Compound; System; Functional; Remark; Average ΔE of reaction over the coverage range from zero to the present coverage [eV]; Mean differential reaction energy over the coverage step from 5.2 per nm² to this coverage [eV]
Si(111):H, one H on each top Si atom, after substituting Cl for 7.8 H per nm²; reaction H(surface) + HCl(g) → Cl(surface) + H2(g), 1.15 nm² surface cell; rev-vdW-DF2//r²SCAN+rVV10; r2SCAN+rVV10 missed its lab check on metals; -0.81; -0.74